Simulation summary

Ga4TeSeS2 (space group Cm), +2% biaxial strain in the (100) plane
functional: PET-OMAD-S+D3(BJ) (machine-learned potential)
remark: without LO-TO splitting
highest-frequency Γ mode without LO–TO splitting: 328 cm-1

HfV2SiC4 (space group P3m1)
functional: r2SCAN
remark: without LO-TO splitting
highest-frequency Γ mode without LO–TO splitting: 710 cm-1

Rh3V (space group #221), uniaxially strained by +1.5% along [111], zero transverse strain
functional: HSE06
remark: without LO-TO splitting
highest-frequency Γ mode without LO–TO splitting: 250 cm-1

wurtzite-stannite Cu2MgSe4Si
functional: PBEsol
remark: without LO-TO splitting
highest-frequency Γ mode without LO–TO splitting: 410 cm-1

As6In7N (space group #160)
functional: PET-OMat-S (machine-learned potential)
remark: without LO-TO splitting
highest-frequency Γ mode without LO–TO splitting: 473 cm-1

2H-Se2Ta (space group #194)
functional: r2SCAN+D3(BJ)
remark: without LO-TO splitting
highest-frequency Γ mode without LO–TO splitting: 267 cm-1

AuLaPdTi2 (space group #107)
functional: PBEsol
remark: without LO-TO splitting
highest-frequency Γ mode without LO–TO splitting: 247 cm-1

As3B4Bi3In2 (space group #156)
functional: r2SCAN
remark: without LO-TO splitting
highest-frequency Γ mode without LO–TO splitting: 635 cm-1

PdTa (space group #123)
functional: PBEsol
remark: without LO-TO splitting
highest-frequency Γ mode without LO–TO splitting: 182 cm-1

Ag3RbS2 (space group #115), at 0.5 GPa
functional: HSE06
remark: without LO-TO splitting
highest-frequency Γ mode without LO–TO splitting: 235 cm-1

Ge3O6Sn (space group #146), at 1 GPa
functional: r2SCAN+rVV10
remark: without LO-TO splitting
highest-frequency Γ mode without LO–TO splitting: 677 cm-1

Cd3Se7Zn4 (space group #160), -1% (0001) biaxial strain
functional: HSE06
remark: without LO-TO splitting
highest-frequency Γ mode without LO–TO splitting: 242 cm-1

LiRbSbTl (space group #160)
functional: AM05
remark: without LO-TO splitting
highest-frequency Γ mode without LO–TO splitting: 362 cm-1

As2Mg2Zn (space group #156)
functional: PBEsol
remark: without LO-TO splitting
highest-frequency Γ mode without LO–TO splitting: 302 cm-1

NbZr5 (space group #12)
functional: r2SCAN
remark: without LO-TO splitting
highest-frequency Γ mode without LO–TO splitting: 176 cm-1

CNbZr2 (space group #63), +3% (010) biaxial strain
functional: PET-OMat-S (machine-learned potential)
remark: without LO-TO splitting
highest-frequency Γ mode without LO–TO splitting: 443 cm-1

hexagonal B2Mg, +4.5% [1-100]/[11-20] shear strain
functional: HSE06
remark: without LO-TO splitting
highest-frequency Γ mode without LO–TO splitting: 732 cm-1

NPdZn3 (space group #221)
functional: HSE06
remark: without LO-TO splitting
highest-frequency Γ mode without LO–TO splitting: 464 cm-1

Na2MgC2O6 (space group R-3m)
functional: MACE-MPA-0 (machine-learned potential)
remark: without LO-TO splitting
highest-frequency Γ mode without LO–TO splitting: 1408 cm-1

AuCu2Mg (space group #119)
functional: PET-OMAD-S (machine-learned potential)
remark: without LO-TO splitting
highest-frequency Γ mode without LO–TO splitting: 290 cm-1

MoPt2-type Pt2W, (001) in-plane biaxial strain of +3%, no out-of-plane cell relaxation
functional: EAM (force field)
remark: without LO-TO splitting
highest-frequency Γ mode without LO–TO splitting: 125 cm-1

ilmenite-type Cl3MnNa, +3% (11-20) biaxial strain
functional: r2SCAN
remark: without LO-TO splitting
highest-frequency Γ mode without LO–TO splitting: 240 cm-1

Mg2SeTe (space group #156), at 4.5 GPa
functional: r2SCAN
remark: without LO-TO splitting
highest-frequency Γ mode without LO–TO splitting: 334 cm-1

AlCrMn (space group #129)
functional: HSE06
remark: without LO-TO splitting
highest-frequency Γ mode without LO–TO splitting: 441 cm-1